Calculated properties

Crystal	Symmetry	Method	Result
tetragonal LaRuSi3	I4mm	r²SCAN	mean energy for a set of vacant lattice sites 2.02 eV
trigonal BiIMgSr	P-3m1	r²SCAN+rVV10	shear modulus of elasticity 13 GPa; Young's modulus 31 GPa